Computed values

formula  space group  system  functional  result
molybdenum silicide (Mo7Si)  Pm-3, no. 200  -  r²SCAN  V/N 15.3 Å3/atom
iridium indium antimonide (Ir2InSb)  P-6m2, no. 187  -  r²SCAN  V/N 19.4 Å3/atom
Ge1 Hg2 Se4  I-4, no. 82  -  an optimally tuned hybrid (PBE-based, with a spin-orbit correction)  computed lowest direct band gap minus fundamental band gap from the optimally tuned hybrid 0.00 eV
CuZnTiO4  Imma  -  HSE06, on the structure from r2SCAN+U, of the electrons alone, at long wavelengths  n 2.168; Δn 0.180
Sc2Hf3Si3C  P63/mcm  (10-12) surface  r²SCAN  WF 3.97 eV
C1 N4 Nb2 Ti3  P-3m1, no. 164  -  r²SCAN  magnetization M 0.00 μ_B/atom
Li-Ti-Zn compound LiTiZn2  Fm-3m, no. 225  -  PBEsol  V/N 14.2 Å3/atom
lithium palladium hydride (LiPdH2)  I4_1/amd, no. 141  -  anisotropic Eliashberg theory in PBEsol  anisotropic Eliashberg Tc 0.8 K